Computed values

monoclinic CrFeMn2Ti2 (C2/m) was studied in r2SCAN (remark: doubtful), where its ΔEf equals -0.1 eV/atom. Within LDA, hexagonal AlSiY (P-62m) is found to have an electronic density of states near the Fermi level (within about 0.2 eV) of 0.341 states/eV per atom. NiAs-type MgSe (+1.5% (0001) biaxial strain) was studied in HSE06, where its volume per atom equals 21 Å3/atom. Cd2OTe (I-42d) (+3% biaxial strain in the (001) plane) was studied in optB88-vdW, where its electronic density of states near the Fermi level (within about 0.2 eV) equals 0.176 states/eV per atom. Pt2Si (I4/mmm) was studied in LDA, where its ΔEf equals -0.5 eV/atom. Experiment gives it a formation enthalpy of -213.4 kJ/mol. orthorhombic Cd2HgSTe3Zn (Amm2) was studied in mTASK, where its calculated Eg equals 1.0 eV. rhombohedral HfMg2O6Ti (R3) (under uniaxial strain of +1.5% in the [0001] direction) was studied in HSE06, where its calculated Eg equals 5.3 eV. Within LDA, wurtzite GaP (P63mc) (under uniaxial strain of -0.8% in the [11-20] direction) is found to have a strain energy of 0.604 meV per atom and a uniaxial stress (tension positive) of -1.158 GPa.